With DFT-PBEsol, we obtain for Y<sub>3</sub>ScAg<sub>2</sub> (#123) a density of states within about 0.2 eV of the Fermi level of 1.016 states/eV per atom, a shear modulus (Hill average) of 30.05 GPa, a Young's modulus (Hill average) of 77.64 GPa, an elastic constant C11 of 98.38 GPa, an elastic constant C12 of 44.13 GPa and an elastic constant C13 of 49.29 GPa.

Calculations on a 2D sheet of Ta<sub>5</sub>Te<sub>2</sub> (#139) (2-layer stack) with r2SCAN+D3(BJ) yield a density of states within about 0.2 eV of the Fermi level of 0.590 states/eV per atom.

With DFT (r2SCAN), we obtain for FePt<sub>4</sub>Ni<sub>3</sub> (#139) a density of states within about 0.2 eV of the Fermi level of 0.817 states/eV per atom, a spin polarisation near the Fermi level of -61.28 % and a largest spin moment on one atom of 3.450 μB.

With DFT-PBEsol, we obtain for the (101) surface of ThCr2Si2-type BaRu2As2 (I4/mmm) (11.8 Å film) a density of states within about 0.2 eV of the Fermi level of 0.671 states/eV per atom.

With r2SCAN-L, we obtain for the (10-11) surface of Sc4Ir2Pt (R-3m) (11.5 Å film) a density of states within about 0.2 eV of the Fermi level of 0.748 states/eV per atom.

With HSE12s, we obtain for the (100) surface of YZrGe (#129) (slab thickness = 4.1 Å) a density of states within about 0.2 eV of the Fermi level of 1.324 states/eV per atom.

With DFT-PBEsol, we obtain for Zr4NiZn3 (P4/mmm) a density of states within about 0.2 eV of the Fermi level of 0.825 states/eV per atom, a shear modulus (Hill average) of 28.96 GPa, a Young's modulus (Hill average) of 80.62 GPa, an elastic constant C11 of 153.1 GPa, an elastic constant C12 of 109.7 GPa and an elastic constant C13 of 112.1 GPa.

With hybrid DFT (HSE06), we obtain for Zr<sub>5</sub>Zn (#123) a density of states within about 0.2 eV of the Fermi level of 1.014 states/eV per atom.

With hybrid DFT (HSE06), we obtain for CoCuSn<sub>4</sub> (#166) a density of states within about 0.2 eV of the Fermi level of 0.324 states/eV per atom.

With rev-vdW-DF2, we obtain for Ca<sub>4</sub>YSe<sub>5</sub> (#139) a density of states within about 0.2 eV of the Fermi level of 0.162 states/eV per atom.

Calculations on a 2D sheet of MoSn<sub>4</sub>S<sub>10</sub> (#12) (1L nanosheet) with DFT (r2SCAN) yield a density of states within about 0.2 eV of the Fermi level of 0.160 states/eV per atom, a spin polarisation near the Fermi level of 99.83 % and a largest spin moment on one atom of 1.458 μB.

Calculations on the (010) surface of Ni<sub>2</sub>GaGe<sub>2</sub> (#59) (slab thickness = 8.2 Å) with DFT-PBEsol yield a density of states within about 0.2 eV of the Fermi level of 0.397 states/eV per atom.

With hybrid DFT (HSE06), we obtain for the (111) surface of NbMo (#227) (slab thickness = 11.1 Å) (remark: doubtful) a density of states within about 0.2 eV of the Fermi level of 0.623 states/eV per atom.

Calculations on the (0001) surface of Ti<sub>6</sub>Sn<sub>2</sub>O (#164) (slab thickness = 4.7 Å) with SOGGA yield a density of states within about 0.2 eV of the Fermi level of 1.374 states/eV per atom.

With SOGGA, we obtain for La4CoBi2 (I4/mmm) a density of states within about 0.2 eV of the Fermi level of 0.840 states/eV per atom.

With hybrid DFT (HSE06), we obtain for the (110) surface of MnNiSn (F-43m) (6.1 Å film) a density of states within about 0.2 eV of the Fermi level of 0.307 states/eV per atom and a largest spin moment on one atom of 4.369 μB.

Calculations on Mn<sub>3</sub>Fe<sub>4</sub> (#12) with hybrid DFT (HSE06) yield a density of states within about 0.2 eV of the Fermi level of 0.421 states/eV per atom, a spin polarisation near the Fermi level of -56.04 % and a largest spin moment on one atom of 3.602 μB.

Calculations on the (001) surface of CuTiGe (#139) (slab thickness = 13.0 Å) with DFT (r2SCAN) yield a density of states within about 0.2 eV of the Fermi level of 0.500 states/eV per atom.

Calculations on the (010) surface of Fe<sub>2</sub>Pt<sub>3</sub> (#43) (slab thickness = 9.7 Å) with hybrid DFT (HSE06) (remark: doubtful: the cells may differ in a second way, such as a distortion that only some of them made, so their differences needn't come from the stated change) yield a density of states within about 0.2 eV of the Fermi level of 0.361 states/eV per atom, a spin polarisation near the Fermi level of -28.59 % and a largest spin moment on one atom of 3.643 μB.

Calculations on the (110) surface of WCu<sub>4</sub>Al<sub>3</sub> (#123) (slab thickness = 9.7 Å) with HSEsol (remark: doubtful) yield a density of states within about 0.2 eV of the Fermi level of 0.200 states/eV per atom.

With hybrid DFT (HSE06), we obtain for the (100) surface of CaCo<sub>2</sub>Si<sub>2</sub>N (#139) (slab thickness = 5.5 Å) a density of states within about 0.2 eV of the Fermi level of 0.294 states/eV per atom.

With DFT-PBEsol, we obtain for the (11-20) surface of TiWN2 (P3m1) (6.1 Å film) a density of states within about 0.2 eV of the Fermi level of 0.538 states/eV per atom.

With r2SCAN+SOC, we obtain for the (110) surface of RuPdAs (#216) (slab thickness = 8.1 Å) a density of states within about 0.2 eV of the Fermi level of 0.578 states/eV per atom.

Calculations on the (010) surface of Hf<sub>3</sub>Ti<sub>2</sub>TaN<sub>6</sub> (#12) (slab thickness = 4.7 Å) with DFT-PBEsol yield a density of states within about 0.2 eV of the Fermi level of 0.615 states/eV per atom.